amorphous InGaZnO4 (cooled at 270 K/ps), O atom (neighbours Ga at 1.87 Å (which has 4 O), In at 2.07 Å (5 O), In at 2.14 Å (5 O); 2.31 Å from the defect) at an O vacancy holding one H (charge +1; as H on metal; the missing O was bonded to 2 In and 1 Ga; nearest metals Ga at 1.9 Å, In at 2.1 Å, In at 2.5 Å, Ga at 3.5 Å and In at 3.5 Å)
functional: DFT (r2SCAN)
remark: not checked against measurements; a learned potential made the glass; without the cell's charged background, about 0.2 eV higher per unit of positive charge; with the core hole its sign may differ
O 1s BE shift (initial state only) vs. mean O BE of the defect-free film: 0.58 eV
initial-state O 1s core-level binding energy shift relative to the same atom in the defect-free structure: 0.37 eV

Ga₂O₃ in the amorphous phase, O atom (bonded to 3 Ga; 3.02 Å from the defect) at interstitial H (charge -1; as H on metal; nearest metals Ga at 1.6 Å, Ga at 2.0 Å, Ga at 2.7 Å, Ga at 2.8 Å and Ga at 3.2 Å)
functional: DFT (r2SCAN)
remark: not checked against measurements; a learned potential made the glass; usually not the lowest form at this charge; without the cell's charged background, about 0.2 eV higher per unit of positive charge; with the core hole its sign may differ
O 1s BE shift (initial state only) vs. mean O BE of the defect-free film: 0.31 eV
initial-state O 1s core-level binding energy shift relative to the same atom in the defect-free structure: 0.05 eV

amorphous In-Zn mixed oxide with a molar In-to-Zn ratio of 1:5, O atom (bonded to 1 In and 3 Zn; 3.64 Å from the defect) at an O vacancy (charge +2; the missing O was bonded to 3 In; nearest metals In at 2.1 Å, In at 2.3 Å, In at 2.9 Å, Zn at 2.9 Å and Zn at 3.1 Å)
functional: DFT (r2SCAN)
remark: not checked against measurements; a learned potential made the glass; includes a lasting rearrangement of the glass; without the cell's charged background, about 0.2 eV higher per unit of positive charge; with the core hole its sign may differ
O 1s BE shift (initial state only) vs. mean O BE of the defect-free film: -0.18 eV
initial-state O 1s core-level binding energy shift relative to the same atom in the defect-free structure: -0.27 eV

amorphous indium gallium zinc oxide with an atomic ratio of In:Ga:Zn = 1:1:4, O atom (bonded to 1 In and 2 Ga; 2.98 Å from the defect) at an O vacancy (charge 0; the missing O was bonded to 1 Ga and 2 Zn; nearest metals Zn at 1.5 Å, Ga at 1.6 Å, Zn at 1.8 Å, Zn at 3.4 Å and In at 3.6 Å)
functional: DFT (r2SCAN)
remark: not checked against measurements; a learned potential made the glass; with the core hole its sign may differ
O 1s BE shift (initial state only) vs. mean O BE of the defect-free film: -0.21 eV
initial-state O 1s core-level binding energy shift relative to the same atom in the defect-free structure: -0.10 eV

amorphous In-Ga mixed oxide with a molar In-to-Ga ratio of 1:5, O atom (bonded to 3 In and 1 Ga; 2.87 Å from the defect) at interstitial H (charge -1; as a hydroxyl; nearest metals Ga at 2.5 Å, In at 2.5 Å, Ga at 2.5 Å, Ga at 2.8 Å and In at 2.9 Å)
functional: DFT (r2SCAN)
remark: not checked against measurements; a learned potential made the glass; metals trap two of the electrons, and in HSE06 such forms are almost never as stable as charge +1; without the cell's charged background, about 0.2 eV higher per unit of positive charge; with the core hole its sign may differ
O 1s BE shift (initial state only) vs. mean O BE of the defect-free film: -0.03 eV
initial-state O 1s core-level binding energy shift relative to the same atom in the defect-free structure: 0.06 eV

amorphous indium gallium zinc oxide with an atomic ratio of In:Ga:Zn = 1:1:2, O atom (bonded to 1 In, 1 Ga and 2 Zn; 2.80 Å from the defect) at an O vacancy holding one H (charge -1; as H on metal; the missing O was bonded to 2 Ga and 1 Zn; nearest metals Ga at 1.6 Å, Zn at 2.0 Å, In at 3.0 Å, Zn at 3.2 Å and Zn at 3.4 Å)
functional: DFT (r2SCAN)
remark: not checked against measurements; a learned potential made the glass; it may ionize in a larger cell; metals trap two of the electrons, and in HSE06 such forms are almost never as stable as charge +1; includes a lasting rearrangement of the glass; without the cell's charged background, about 0.2 eV higher per unit of positive charge; with the core hole its sign may differ
O 1s BE shift (initial state only) vs. mean O BE of the defect-free film: 0.17 eV
initial-state O 1s core-level binding energy shift relative to the same atom in the defect-free structure: -0.09 eV

amorphous In-Ga oxide (In:Ga = 2:1), O atom (bonded to 4 In; 3.23 Å from the defect) at interstitial H (charge -1; as a hydroxyl; nearest metals In at 2.5 Å, Ga at 2.5 Å, In at 2.6 Å, In at 2.6 Å and In at 2.9 Å)
functional: DFT (r2SCAN)
remark: not checked against measurements; a learned potential made the glass; it may ionize in a larger cell; metals trap two of the electrons, and in HSE06 such forms are almost never as stable as charge +1; includes a lasting rearrangement of the glass; without the cell's charged background, about 0.2 eV higher per unit of positive charge; with the core hole its sign may differ
O 1s BE shift (initial state only) vs. mean O BE of the defect-free film: -0.15 eV
initial-state O 1s core-level binding energy shift relative to the same atom in the defect-free structure: -0.12 eV